compound & symmetry & theory & calculated E_g^dir [eV] & calculated energy gap including spin-orbit interaction [eV] \\
\hline
K₃As₇ & Cmc2₁ & HSE06 hybrid DFT & 2.12 & 1.81 \\